Task: estimate the r²SCAN result for Zn3CaTe4 (space group Pm).
Answer: lowest zone-centre optic mode frequency (negative when imaginary) 21.62 cm-1, relative permittivity ε_r (electronic contribution, averaged over directions) 6.799 and directionally averaged long-wavelength refractive index 2.607

Q: What does GGA-PBEsol give for cadmium nitride (Cd3N2) (space group P-3m1) (on the lattice of Ca3N2)?
A: The lowest zone-centre optic mode frequency (negative when imaginary) is -135.4 cm-1.

Task: estimate the GGA-PBEsol result for HgMg5O6 (space group P2/m).
Answer: lowest zone-centre optic mode frequency (negative when imaginary) 82.82 cm-1, relative permittivity ε_r (electronic contribution, averaged over directions) 4.097, mean phonon thermal conductivity κ_ph at a temperature of 300 K 4.697 W/mK, κ_l,avg (300 K, no isotope scattering) 4.761 W/mK and directionally averaged long-wavelength refractive index 2.024

Task: estimate the GGA-PBEsol result for PbPdF6 (space group R-3) (+2% biaxial strain in the (0001) plane, other dimensions held).
Answer: lowest zone-centre optic mode frequency (negative when imaginary) 78.75 cm-1, relative permittivity ε_r (electronic contribution, averaged over directions) 3.979 and directionally averaged long-wavelength refractive index 1.995